Computed values

The recoil ejection of GaCl from the surface of initially clean GaAs(110) surface with Cl added to a coverage of 5.9 × 10¹⁴ cm⁻² (collective outward-normal kick to GaCl, 2 Ga-As and 1 Ga-Cl surface bonds, Ga 1.95 Å below the highest atom, 1.35 nm² cell, 0 K) was studied in r²SCAN molecular dynamics (remark: not checked against measurements), where its outward kinetic energy left to the GaCl once it has escaped (estimated after a recoil of 4.296 eV) equals 0.23 eV and its outward kinetic energy left to the GaCl once it has escaped (estimated after a recoil of 4.828 eV) equals 0.84 eV.